First-principles data

Q: What does HSE06 give for BaCu2O4 (space group I41/a)?
A: The calculated lowest direct bandgap is 2.26 eV.

Task: estimate the r2SCAN result for Cs2Ba3O (space group Pmmn).
Answer: G 2 GPa and modulus of elasticity 5 GPa

Q: What does PBEsol give for Rb2NiZn6 (space group P321)?
A: The ΔE_f is -0.1 eV atom⁻¹.

Q: What does HSE06+D3 give for HfSeS (space group R3m)?
A: The cell volume per atom is 23 Å3/atom.

Task: estimate the r2SCAN result for Nb2MoSe (space group P4/nmm).
Answer: cell volume per atom 19 Å3/atom

Q: What does r2SCAN give for the (001) surface plane of MgScCrS4 (space group Imma)?
A: The surface formation energy is 0.7 J/m^2.

Task: estimate the r2SCAN result for the (001) surface of Mg2Ti3O8 (space group P-1).
Answer: E_vac − E_VBM 6.5 eV

Q: What does HSE06 give for LaMoBO6 (space group P21)?
A: The calculated E_gap is 5.1 eV.